formula; case; functional; remark; thermodynamic charge-state transition energy (+2/+1) measured from the valence band top of amorphous InGa3Zn2O8 [eV]; thermodynamic charge-state transition energy (+2/0) measured from the valence band top of amorphous InGa3Zn2O8 [eV]
substitutional tungsten (W_Ga) near the interface in an amorphous HfO2-on-InGa3Zn2O8 stack, both layers amorphous; layer: amorphous InGa3Zn2O8, distance from interface 2: 0.9 Å, bonded atoms: 4 O; r2SCAN; "one site in one model; one charge is only metastable; the glass itself may hold the carrier; includes a wider rearrangement of the stack"; 2.62; 2.52